{"formula": "CrMn3Zr4", "sg": "P4/mmm, tetragonal", "xc": "DFT (r2SCAN)", "average DOS within approximately ±0.2 eV of the Fermi level [states/eV per atom]": 1.137, "spin polarization around the Fermi energy [%]": -47.76, "largest local spin magnetic moment μ_spin [μB]": 3.181}
{"formula": "CdZrCu4", "sg": "F-43m", "xc": "DFT-PBEsol", "cell volume per atom [Å³/atom]": 14.1}
{"formula": "GeSe2", "sg": "I-42d", "case": "+1.6% biaxial strain in the (001) plane", "xc": "DFT (r2SCAN)", "directionally averaged hole effective mass (harmonic mean) [m_0]": 0.525, "strain-induced change in total energy [meV per atom]": 0.659, "half-trace of the in-plane stress tensor (compression negative) [GPa]": 0.237}
{"formula": "SSeV", "sg": "R-3m, rhombohedral", "xc": "rev-vdW-DF2", "cell volume per atom [Å³/atom]": 18.5}
{"formula": "Bi2Ge2S5", "sg": "Cm, monoclinic", "xc": "HSE12", "calculated bandgap energy [eV]": 1.15}
{"formula": "ScHfTaO6", "sg": "P-31c", "xc": "DFT (r2SCAN)", "conduction-band effective mass [m_0]": 1.20}
{"formula": "Ta4Au", "sg": "Fmmm", "xc": "MACE-MPA-0 (machine-learned potential)", "softest optical mode frequency at q = 0 (negative if unstable) [cm-1]": 41.40}
{"formula": "HfMg2O6Sb", "sg": "R3, rhombohedral", "xc": "SevenNet-0 (machine-learned potential)", "compression modulus [GPa]": 139}
{"formula": "MnNi5", "sg": "P-62m, hexagonal", "case": "(0001) plane strained biaxially by -0.75%", "xc": "HSE12s", "remark": "doubtful", "strain-induced change in total energy [meV per atom]": 1.398, "half-trace of the in-plane stress tensor (compression negative) [GPa]": -2.053}
{"formula": "Br6MnRu", "sg": "C2/m, monoclinic", "xc": "r2SCAN+rVV10", "⟨dNN⟩ (Mn site, 4-fold coordination) [Å]": 2.581}
{"formula": "AsNa6PS8", "sg": "Pm, monoclinic", "case": "under uniaxial strain of +2% in the [001] direction", "xc": "vdW-DF-cx", "calculated lowest direct band-gap energy E_dir [eV]": 2.253}
{"formula": "Cd3Hg2S3Te2", "sg": "I-4m2, tetragonal", "case": "under uniaxial strain of +2.4% in the [001] direction, other dimensions fixed", "xc": "hybrid DFT (HSE06)", "average nearest-neighbor distance ⟨dNN⟩ [Å]": 2.654, "shortest bond length from Te to its first coordination sphere [Å]": 2.819, "first-shell Te bond distance (max.) [Å]": 2.824}